cubic Mn3ZnC (space group Pm-3m) was studied in MS-B86bl, where its density of states within about 0.2 eV of the Fermi level equals 0.454 states/eV per atom, its spin polarisation near the Fermi level equals -8.03 % and its largest spin moment on one atom equals 3.248 μB. As measured, it has an ordered moment of 1.6 μB (cubic, for Mn, ferromagnetic cubic phase, between 233 K and 380 K). VPd6In (space group P4/mmm) was studied in r²SCAN, where its density of states within about 0.2 eV of the Fermi level equals 0.618 states/eV per atom, its spin polarisation near the Fermi level equals 37.88 % and its largest spin moment on one atom equals 1.514 μB. Hf2V3Cu (space group R-3m) was studied in HSEsol+SOC, where its density of states within about 0.2 eV of the Fermi level equals 0.821 states/eV per atom. Within r²SCAN+SOC, orthorhombic Ta3Rh5 (space group Amm2) (remark: doubtful: the average over energy may be far from the value at the Fermi level itself, and can even change the other way) is found to have a density of states within about 0.2 eV of the Fermi level of 0.774 states/eV per atom. CaF2-type cobalt disilicide (strained +6.75% in shear between [110] and [001]) was studied in HSE06, where its density of states within about 0.2 eV of the Fermi level equals 0.268 states/eV per atom, its mean Fermi velocity equals 9.269 10⁵ m/s, its energy relative to the unstrained cell equals 17.25 meV/atom and its shear stress equals 6.189 GPa. Within r²SCAN, rutile NbO2 (space group P42/mnm) (at 2.5 GPa) is found to have a density of states within about 0.2 eV of the Fermi level of 0.462 states/eV per atom. Within r²SCAN+SOC, cubic Pt3Al (under biaxial strain of +1.6% in the (110) plane, other dimensions fixed) is found to have a density of states within about 0.2 eV of the Fermi level of 0.642 states/eV per atom, a mean Fermi velocity of 3.538 10⁵ m/s, an energy relative to the unstrained cell of 12.62 meV/atom and a mean in-plane stress, positive in tension of 8.235 GPa. Within PBEsol, orthorhombic ordered Sn0.4Si0.1Ge0.5 (space group Imm2) ((010)-plane biaxial strain: -3%) is found to have a density of states within about 0.2 eV of the Fermi level of 0.110 states/eV per atom, an energy relative to the unstrained cell of 15.30 meV/atom and a mean in-plane stress, positive in tension of -3.011 GPa. Within LAK, cubic Mg2Sc6C (space group Fm-3m) is found to have a density of states within about 0.2 eV of the Fermi level of 0.838 states/eV per atom. Within LDA, trigonal Pd2AuGaSn (space group P3m1) is found to have a density of states within about 0.2 eV of the Fermi level of 0.428 states/eV per atom. Within PBEsol, rhombohedral AuPd2Sn2Sb (space group R-3m) (remark: doubtful) is found to have a density of states within about 0.2 eV of the Fermi level of 0.435 states/eV per atom. Within HSE06, orthorhombic HfNbMo2C4 (space group Pmm2) is found to have a density of states within about 0.2 eV of the Fermi level of 0.340 states/eV per atom. MnCoPtNi (space group Pmmm) (-1.5% biaxial strain in the (001) plane) was studied in PBEsol, where its density of states within about 0.2 eV of the Fermi level equals 1.103 states/eV per atom, its mean Fermi velocity equals 2.734 10⁵ m/s, its spin polarisation near the Fermi level equals 37.72 %, its largest spin moment on one atom equals 2.809 μB, its energy relative to the unstrained cell equals 6.120 meV/atom and its mean in-plane stress, positive in tension equals -5.636 GPa. orthorhombic nickel monosilicide (NiSi) (space group Pmmn) (strained +3% in shear between [010] and [100]) was studied in AM05, where its density of states within about 0.2 eV of the Fermi level equals 0.283 states/eV per atom and its mean Fermi velocity equals 5.699 10⁵ m/s. Within HISS, SnSiP2 (space group I-42d) is found to have a density of states within about 0.2 eV of the Fermi level of 0.041 states/eV per atom. Within rMS-RPBEl, orthorhombic osmium diboride (space group Pmmn) ((001)-plane biaxial strain: +2%) is found to have a density of states within about 0.2 eV of the Fermi level of 0.207 states/eV per atom, an energy relative to the unstrained cell of 14.76 meV/atom and a mean in-plane stress, positive in tension of 12.46 GPa. Within PBEsol, NbWSiC3 (space group P3m1) (+1.6% biaxial strain in the (10-10) plane) is found to have a density of states within about 0.2 eV of the Fermi level of 0.452 states/eV per atom, an energy relative to the unstrained cell of 8.473 meV/atom and a mean in-plane stress, positive in tension of 6.843 GPa. NbPdGa (space group I4mm) was studied in rMGGAC, where its density of states within about 0.2 eV of the Fermi level equals 0.384 states/eV per atom and its mean Fermi velocity equals 5.101 10⁵ m/s. tetragonal SrAu5Zn (space group I-4m2) was studied in LDA (remark: doubtful), where its density of states within about 0.2 eV of the Fermi level equals 0.398 states/eV per atom. Within HSE06, tetragonal Co2MnAl (space group P4/mmm) is found to have a density of states within about 0.2 eV of the Fermi level of 0.365 states/eV per atom, a spin polarisation near the Fermi level of -32.98 % and a largest spin moment on one atom of 3.813 μB. Within r²SCAN, trigonal CaLa2Se3 (space group P-3m1) (at the lattice parameters of BaLa2Se3) is found to have a density of states within about 0.2 eV of the Fermi level of 0.447 states/eV per atom, a Drude plasma energy (mean over directions) of 2.474 eV, a Drude plasma energy (in the basal plane) of 2.995 eV, a Drude plasma energy (along c) of 0.651 eV, a resistivity times mean free path, ρλ (mean over directions) of 37.00 10⁻¹⁶ Ω m² and a resistivity times mean free path, ρλ (in the basal plane) of 25.36 10⁻¹⁶ Ω m². tetragonal MgPtPd2 (space group P4/mmm) (under biaxial strain of +2% in the (001) plane, other dimensions fixed) was studied in LDA, where its density of states within about 0.2 eV of the Fermi level equals 1.003 states/eV per atom, its mean Fermi velocity equals 3.670 10⁵ m/s, its energy relative to the unstrained cell equals 13.05 meV/atom and its mean in-plane stress, positive in tension equals 6.813 GPa. hexagonal SrRhP (space group P-6m2) was studied in AM05, where its density of states within about 0.2 eV of the Fermi level equals 0.849 states/eV per atom. Within r²SCAN+D3(BJ), monoclinic ordered Zr0.5Ti0.5Ge0.5Si1.5 (space group C2) is found to have a density of states within about 0.2 eV of the Fermi level of 0.323 states/eV per atom. Within r²SCAN, orthorhombic RuPt2NiAl4 (space group Cmmm) is found to have a density of states within about 0.2 eV of the Fermi level of 0.326 states/eV per atom. cubic Co4Ti3Al (space group Im-3m) was studied in r²SCAN, where its density of states within about 0.2 eV of the Fermi level equals 0.454 states/eV per atom, its spin polarisation near the Fermi level equals 82.17 % and its largest spin moment on one atom equals 1.172 μB. cubic Sr2ZrAlO6 (space group Fm-3m) (at the lattice parameters of Sr2TiAlO6) was studied in HSE06, where its density of states within about 0.2 eV of the Fermi level equals 0.347 states/eV per atom. Within HISS, tetragonal Hf2SnSb3 (space group P-4m2) is found to have a density of states within about 0.2 eV of the Fermi level of 0.318 states/eV per atom. Within r²SCAN, cubic V6PtGa (space group Pm-3) (remark: doubtful) is found to have a density of states within about 0.2 eV of the Fermi level of 1.158 states/eV per atom. Within mBEEF, hexagonal Ti2Nb3N5 (space group P-6m2) is found to have a density of states within about 0.2 eV of the Fermi level of 0.182 states/eV per atom, a spin polarisation near the Fermi level of -40.42 % and a largest spin moment on one atom of 0.761 μB. MoRh6Si (space group P4/mmm) was studied in LDA, where its density of states within about 0.2 eV of the Fermi level equals 0.651 states/eV per atom. hexagonal zirconium dialuminide (ZrAl2) (space group P6/mmm) was studied in HSE06, where its density of states within about 0.2 eV of the Fermi level equals 0.315 states/eV per atom and its mean Fermi velocity equals 7.702 10⁵ m/s.